Simulation summary

Calculations on CHCCH(CH)O* → CHCHO* + CHC* on Ir(100) with optB88-vdW//rev-vdW-DF2 (remark: the same calculation in rev-vdW-DF2 missed its lab check) yield an activation barrier from the adsorbed reactant of 0.64 eV. Calculations on MoI₄(ads) → MoI₃(ads) + I(ads) on Mo(110) at a H precoverage of 10.7 nm⁻² (simulation cell of 1.12 nm² in the surface plane) with RPBE//rev-vdW-DF2 (remark: it may split as it lands; the barrier may be too high, as the path starts above the reactants' lowest state) yield an activation barrier from the adsorbed reactant of 0.67 eV.